Calculated properties

Crystal, Symmetry, Case, Functional, Magnetic moment [μB per atom]
Mn2P2O7, P21/c, -, HSE06, 0.91
VAu2, No. 63, "uniaxial ε_[100] = -4.5%, ε⊥ = 0", BEEF-vdW, 0.00
Cr5NiTe8, No. 10, (001) plane strained biaxially by -1.5%, r2SCAN, 1.14
Rb2LiCrI6, No. 164, "-2.25% equibiaxial strain in (0001), other strain components zero", HSE06, 0.30